{"compound": "BaAgI3", "space_group": "C2/m", "system": "(001) surface, 15.2 Å film", "method": "r2SCAN", "surface energy [J/m2]": 0.18}
{"compound": "Nb3Si2", "space_group": "P4/mbm, No. 127", "method": "rMS-RPBEl", "density of states within about 0.4 eV of the Fermi level [states/eV per atom]": 0.569}
{"compound": "TiMoAlN", "space_group": "P63mc, No. 186", "system": "Sb_Mo, 1/8 substitution", "method": "HSE06", "density of states within about 0.4 eV of the Fermi level [states/eV per atom]": 0.430}
{"compound": "BaSr2AlO4F", "space_group": "I4/mcm, No. 140", "system": "In_Sr, 1/8 substitution", "method": "r2SCAN", "net spin moment of the cell [μB]": 1, "largest spin moment on one atom [μB]": 0.222}
{"compound": "InGeTe3 (010)", "space_group": "P21/m, No. 11", "system": "t_film = 4.2 Å", "method": "r2SCAN+D3(BJ)+SOC", "remark": "doubtful: it includes the strain energy of another functional's geometry", "surface energy [J/m2]": 0.29}
{"compound": "Ta4NbVN6", "space_group": "P-6", "system": "neutral V-on-Ta antisite (site 1 of 3), 36-atom cell", "method": "HSE06", "density of states within about 0.4 eV of the Fermi level [states/eV per atom]": 0.111}
{"compound": "MnFe3Sn2F12", "space_group": "C2, No. 5", "method": "PBEsol", "mean distance from Mn to its 6 nearest neighbours [Å]": 2.112, "mean distance from Fe to its 6 nearest neighbours [Å]": 2.067}
{"compound": "LaRhPdP2", "system": "(100) surface slab, thickness ≈ 8 Å, indices referred to the ordered cell", "method": "PBEsol", "work function [eV]": 4.09}
{"compound": "CdClI", "space_group": "P21/m, No. 11", "system": "nanosheet, 3-layer slab", "method": "PBEsol+D3", "electron affinity [eV]": 3.91}
{"compound": "RuAl6Si2 (10-10)", "space_group": "P-62m, No. 189", "system": "t_film = 17.5 Å", "method": "PET-OMAD-S (machine-learned potential)", "surface energy [J/m2]": 1.00}
{"compound": "CaIr2In7 (100)", "space_group": "I4/mmm, No. 139", "system": "t_film = 9.1 Å", "method": "MACE-MPA-0 (machine-learned potential)", "surface energy [J/m2]": 0.70}
{"compound": "ordered Cs0.5Rb1.5CaH4", "space_group": "Amm2, No. 38", "method": "MACE-MPA-0+D3(BJ) (machine-learned potential)", "transverse speed of sound in a polycrystal [km/s]": 2.253, "elastic Debye temperature [K]": 270.7}